Formula; Space group; Case; Functional; Remark; Result
dissociation of gaseous GeH(OH) into GeH and OH; -; -; PBE0-D3(BJ)//ωB97X-D3(BJ); not checked against measurements; energy required to break the bond at T = 0 K 4.16 eV
Re solute at the Σ11 (113)/[1-10] symmetrical tilt grain boundary of bcc Mo; -; Mo-site substitution, d = 1.1 Å from the GB plane, GB area per solute 0.99 nm²; DFT-r2SCAN; this method missed its lab check; segregation energy relative to a substitutional site in bulk Mo (negative = favorable segregation) -0.25 eV
corundum (alumina); -; N_O defect; DD-RSH-CAM; "the host's gap may be too wide; this method missed its lab check"; "ε(0/-1) − E_v 4.36 eV; E_c − ε(0/-1) 5.62 eV"
zirconium nitride (ZrN); Fm-3m, no. 225; suspended 0.62 nm diameter [111]-oriented nanowire, 20 atoms per unit cell, composition Zr10N10; DFT-r2SCAN; "not checked against measurements; magnetic here, unlike the bulk, perhaps spuriously"; "energy per atom relative to the bulk crystal at 0 K 1.296 eV atom⁻¹; excess energy normalized by the nominal surface area at 0 K 2.68 J/m2"
gaseous InCl(PH3); -; name: chloro(phosphine)indium; ωB97M-V without VV10//ωB97X-D3(BJ); -; permanent electric dipole moment 3.29 D
the reaction Si2H6* → SiH3SiH2* + H* on Si-terminated HfSi(210) (axes b < c < a); -; -; r²SCAN+rVV10//rev-vdW-DF2; not checked against measurements; ΔE_rxn (species adsorbed separately) -0.59 eV
breaking of the Ge-O bond in a cluster model of GeO2, GeCl2(OH)-OGeH3, by aqueous H2O2 along a pathway that preserves the latter's O-O bond; -; extra explicit waters: 3, etchant: 1 M, mechanism: associative; ωB97M-V/C-PCM//B3LYP-D4; "this method missed its lab check; in ωB97M-V/SMD it lies below a neighboring minimum, so is no barrier from that side"; "Gibbs free energy of the first transition state (Ge-O bond formation and H transfer) relative to the separated reactants at 25 °C 32.4 kJ/mol; TS2 free energy referenced to the free reactants (H-transfer step, T = 25 °C) 34.8 kJ/mol"
Cr(CO)6 adsorbed on hydroxylated anatase TiO2(001) with 4.7 × 10¹⁴ terminal OH per cm²; -; molecular adsorbate, areal density 0.78 nm⁻²; RPBE-D3//r²SCAN+rVV10; "not checked against measurements; the real surface's reconstruction is left out"; adsorption energy (negative if bound) -0.55 eV
a-Ga2O3; -; Ga atom (bonded to 4 O at 1.79 to 1.88 Å), non-defective cell, melt-quench realization 2; DFT-r2SCAN; "such values missed their lab check; a learned potential made the glass"; "⁷¹Ga C_Q 37.2 MHz; quadrupolar asymmetry 0.42"
surface reaction CHCCHCHC* → CHCHC* + CHC* on the N termination of ε-phase TaN(10-11); -; -; rev-vdW-DF2; not checked against measurements; ΔE_rxn (species adsorbed separately) -0.20 eV
the reaction IrF6* + SiI3* → IrF5* + SiFI3* on Si-terminated IrSi(011) (axes b < a < c); -; -; optB88-vdW//rev-vdW-DF2; "the same calculation in rev-vdW-DF2 missed its lab check; only an estimate, as no saddle converged"; transition-state energy relative to the separately adsorbed reactants 3.27 eV
isolated Ru adatom on Cu(111) with 25% Zr in the top layer; -; -; RPBE; "not checked against measurements; the adatom is metastable, as it's lower once it enters or rearranges the surface; the added element's arrangement is assumed"; "E_a for hopping along the fast-diffusion direction 0.257 eV; adatom–substrate atom exchange barrier 0.463 eV"
otherwise H-terminated Si(001)-(2×1); -; "reaction GeH3* + H* → GeH2* + H2(g) (elimination from an adsorbed fragment; the group's H leaves with the other site's H, and its Ge atom bonds to that site) at the two atoms of one dimer (Si-GeH3 and Si-H), lateral cell area of 2.36 nm²"; r²SCAN+rVV10; not checked against measurements; "ΔE_rxn (separated products) 1.27 eV; reaction energy, final state = products on the surface before desorption 1.22 eV; energy needed to release the adsorbed product into the gas phase 0.05 eV"
otherwise hydrogen-terminated 4H-SiC(0001) surface with steps one bilayer high; -; "reaction C2H4(g) → C2H4* (addition to dangling bonds; one C atom bonds to each site) at an atom of a step's edge and the lower terrace's nearest (bare C and bare Si), lateral cell area of 2.62 nm²"; rev-vdW-DF2//r²SCAN+rVV10; not checked against measurements; "E_ads before reaction (negative = bound) -0.24 eV; ΔE_rxn from the separated reactants to the product -3.79 eV"
amorphous InGaZnO_x (In/Ga/Zn molar ratio 2/1/1); -; "O atom (bonded to 3 In and 1 Zn; 3.21 Å from the defect) at an O vacancy holding one H (charge +1; as H on metal; the missing O was bonded to 3 In and 1 Zn; nearest metals Zn at 1.9 Å, In at 2.2 Å, In at 2.4 Å, In at 2.6 Å and In at 3.5 Å)"; HSE06 on r²SCAN geometries; "such values missed their lab check; a learned potential made the glass; the sign means little, as η is near 1"; ¹⁷O quadrupolar coupling constant C_Q -2.65 MHz
tantalum disilicide (TaSi2); P6222, no. 180; F_i defect, most favorable position, F surrounded by 1 Si and 2 Ta atoms; DFT-r2SCAN; rough, from a coarse k-mesh; defect relaxation volume 13.0 Å³
gas-phase dissociative ionization e⁻ + B(OEt)2 → B(OEt)⁺ + OEt + 2 e⁻; -; -; r²SCAN-D4//ωB97X-D3(BJ); "not checked against measurements; a structure keeps a stray imaginary mode"; thermochemical threshold E_th(0 K) 12.18 eV
gallium arsenide (GaAs); -; P_Ga defect; DFT-r2SCAN; -; "number of unpaired electrons in the +2 charge state 0.0; number of unpaired electrons in the +1 charge state 1; number of unpaired electrons in the 0 charge state 0.0; m_loc(P), q = +1, PAW-sphere projection 0.13 μ_B"
Sn-alloyed CaTiO3 perovskite with 5 Sn on the Ti sublattice per 8 formula units; -; one SQS supercell relaxed to zero stress, P1 symmetry, pseudocubic a ≤ b ≤ c; PBEsol on r²SCAN+rVV10 geometries; not checked against measurements; "⟨Z*_aa⟩ of Sn 4.32 e; mean Sn BEC along b 4.71 e; mean Sn Born charge Z* parallel to the c axis 4.36 e; ⟨Z*_aa⟩ of O -2.46 e; mean O BEC along b -2.49 e; mean O Born charge Z* parallel to the c axis -2.47 e"
amorphous InGaZnO_x (In/Ga/Zn molar ratio 2/2/1); -; "O atom (bonded to 2 Ga and 1 Zn; 2.65 Å from the defect) at interstitial H (charge -1; as a hydroxyl; nearest metals Ga at 2.6 Å, In at 2.6 Å, Ga at 2.6 Å, In at 2.7 Å and Ga at 3.1 Å)"; DFT-r2SCAN; "not checked against measurements; a learned potential made the glass; it may ionize in a larger cell; metals trap two of the electrons, and in HSE06 such forms are almost never as stable as charge +1; without the cell's charged background, about 0.2 eV higher per unit of positive charge; with the core hole its sign may differ"; "O 1s XPS binding energy shift (initial-state approximation) referenced to the mean of all O sites in the defect-free film 0.48 eV; initial-state contribution to the O 1s binding energy shift, referenced to the same atom with no defect present 0.19 eV"
amorphous SiO2 with 4.1 OH per nm²; -; benzaldehyde adsorbed, 1.45 nm² cell; rev-vdW-DF2//r²SCAN+rVV10; "not checked against measurements; one patch of a glass that a learned potential made; the slab has a lower form"; molecular adsorption energy (negative if bound) -1.26 eV
conversion of adsorbed CH3CCH3 and adsorbed oxygen into adsorbed CH3CCH2 and adsorbed OH on W(110); -; -; harmonic transition-state theory on optB88-vdW//rev-vdW-DF2; the same calculation in rev-vdW-DF2 missed its lab check on barriers; "base-10 logarithm of the per-site forward rate constant in s⁻¹ at 200 °C and unit coverages 0.8; base-10 logarithm of the per-site forward rate constant in s⁻¹ at 300 °C and unit coverages 2.9; base-10 logarithm of the per-site forward rate constant in s⁻¹ at 400 °C and unit coverages 4.4; log10 of the site-normalized backward rate constant in s⁻¹ at unit coverages, 300 °C 4.0"
a-InGaZnO4; -; "Zn atom (neighbours O at 1.88, 1.99 and 2.05 Å; H at 1.66 Å; nearest metal In at 3.01 Å; 1.66 Å from the defect) at an O vacancy holding one H (charge +1; as H on metal; the missing O was bonded to 3 In and 1 Zn; nearest metals Zn at 1.8 Å, In at 2.1 Å, In at 2.4 Å, In at 2.5 Å and Ga at 3.6 Å)"; LAK ΔSCF on r²SCAN geometries; "not checked against measurements; a learned potential made the glass; without the cell's charged background, about 0.2 eV higher per unit of positive charge"; Zn 2p XPS binding energy shift vs. the mean over Zn atoms in the defect-free film 0.33 eV
Mg on the Si site at the (110) twin boundary in MnP-type NiSi; -; substitutional at the most compressed Si site, one solute per 0.68 nm²; DFT-r2SCAN; not checked against measurements; segregation energy relative to a substitutional site in bulk NiSi (negative = favorable segregation) -0.41 eV
adsorbate-free Ru (0001) facet; -; "surface Ru atom (bonded to 9 Ru, and to Br of the adsorbate; level with the adsorbate-free surface's top heavy atom; one of 4 alike) beside intact adsorbed HfBr4, areal coverage of 0.99 per square nanometer"; r²SCAN on r²SCAN+rVV10 geometries; -; "atoms-in-molecules (AIM) charge on Ru in the ground state 0.02 e; QTAIM charge of Ru in the presence of the core hole, including the hole's charge -0.25 e; range of initial-state Ru 3d5/2 core-level shifts among like atoms (max − min) 0.06 eV"
wurtzite beryllium oxide; -; Mo_Be defect; DFT-HSE06; "less sure for a partly filled d or f shell; a charge may not be stable; the carriers may be the host's own; the host's gap may be too narrow"; "ε(+4/+3) − E_v 0.29 eV; E_c − ε(+4/+3) 9.27 eV"
a-InGaZnO (In:Ga:Zn = 4:2:3) with one O atom replaced by N; -; E_F at CBM, vs. ½N2 and ½O2, original O-site coordination: 1 Ga (1.85 Å) + 2 In (2.09, 2.14 Å); DFT-HSE06; "a learned potential made the glass; not checked against measurements, and a related check on crystals missed; one site in one model"; ΔE_f (charge +1) 5.76 eV
coincidence interface of Cu(111) with Al-terminated α-Al2O3(0001); -; 13:4 supercell match, relative rotation 13.9°, with the strain (-4.2% and -4.2%) applied to Al2O3; r²SCAN+rVV10; "not checked against measurements; an idealized interface; the partner is strained, as a thick film wouldn't be"; work of separation on the Cu side of the interface, with the Cu interfacial layer left behind 3.38 J/m2
aluminum antimonide (AlSb); F-43m, no. 216; intrinsic SF on (111), ε_∥ = −2% (biaxial, in-plane, tension positive), repeat distance 50 Å; TASK on r²SCAN geometries; "not checked against measurements; a shift away from the gap comes only from the repetition"; "calculated band gap reduction -0.011 eV; valence band maximum relative to that of the perfect crystal 0.020 eV; conduction band minimum relative to that of the pristine bulk 0.030 eV"
amorphous carbon-doped silicon oxide (SiCOH) with a methyl/Si molar ratio of unity (represented by Si22C22O33H66); -; reaction Si-CH3 + HF → Si-F + CH4 of one molecule with one Si-CH3 bond, 3-bond average, typical sites; PBE0-D3(BJ) on r²SCAN+rVV10 geometries; "barely checked against measurements; the glass is a bond-switching model; probably about 0.2 eV too low, to judge by coupled cluster on molecules"; "transition state energy E_TS (referenced to the free gas and pristine glass) 1.61 eV; transition-state energy above the molecule's lowest state beside the bond 2.03 eV"
L12 Cu3Pt; -; structure optimized with r2SCAN; PBEsol + Boltzmann transport with a constant mean free path; "the same calculation in r2SCAN missed its lab check; the mean Hall coefficient's sign depends on the scattering that is assumed"; ordinary R_H at 295 K (low-field limit, negative if electron-like) 0.589 ×10⁻¹⁰ m³/C
missing O atom near the interface of an Al2O3 film on GaN(0001); -; 3.8 Å inside the a-Al2O3 layer, measured from interface 2 with the N-face (000-1) of GaN, site bonded to 4 Al atoms; DFT-r2SCAN; "one site in one model; one charge is only metastable; the glass itself may hold the carrier; not converged with the cell's size; a lower structure may be missing; the same calculation in HSE06 missed its lab check"; "thermodynamic charge transition level ε(+2/+1) referenced to the GaN valence band maximum 2.97 eV; thermodynamic charge transition level ε(+2/0) referenced to the GaN valence band maximum 2.79 eV"